luzonite Ga0.75Al0.25As, Cr(Al), an ordered alloy by DFT-r2SCAN -> local moment on the Cr atom (charge -1, in its PAW sphere) 3.25 μB, local moment on the Cr atom (charge -2, in its PAW sphere) 3.50 μB